Q: What does r²SCAN give for 193Ir Mössbauer spectroscopy of SrCuIrO6 (C2, No. 5)?
A: The quadrupole splitting (Ir) is 3.70 mm/s, the field gradient Vzz (Ir) is 23.5 ×10²¹ V/m² and the field gradient's asymmetry (Ir) is 0.33.

Task: estimate the r2SCAN + spin-orbit coupling result for ScCo6Ge4 (P-6m2, No. 187).
Answer: magnetic anisotropy constant 0.18 MJ/m³ and magnetic anisotropy energy 0.026 meV per magnetic atom

Q: What does r²SCAN give for 193Ir Mössbauer spectroscopy of Ni2MnIrO8 (Cmmm, No. 65)?
A: The quadrupole splitting (Ir) is -3.46 mm/s, the field gradient Vzz (Ir) is -22.4 ×10²¹ V/m² and the field gradient's asymmetry (Ir) is 0.10.

Q: What does r2SCAN+rVV10 give for TiN(001) in contact with CuAl2-type Ni2B(112)?
A: The contact angle is 51 degrees.

Task: estimate the r²SCAN result for CuRhF6 (R-3) (at 600 K).
Answer: median free path (heat carriers) 12 nm, median speed (heat carriers) 3.2 km/s and median lifetime (heat carriers) 3.5 ps

Q: What does r²SCAN give for Ni2Ir (I4/mmm)?
A: The quadrupole coupling size (Ir) is 69.4 MHz and the highest NQR line (Ir) is 34.7 MHz.

Q: What does r2SCAN+rVV10 give for BiSb3Te6 (Cm, No. 8)?
A: The rms displacement at 298 K (Te, a) is 0.112 Å, the rms displacement at 298 K (Te, b) is 0.104 Å and the rms displacement at 298 K (Te, c) is 0.114 Å.

Q: What does r2SCAN + spin-orbit coupling give for RhSi3P3 (P21, No. 4)?
A: The undoped conductivity over relaxation time (600 K) is 1.7e-05 ×10¹⁸ per Ω m s.